First-principles data

r2SCAN meta-GGA gives the (100) surface of CoAgCu (C2/m) (11.9 Å thick film) a surface formation energy of 1.5 J m-2.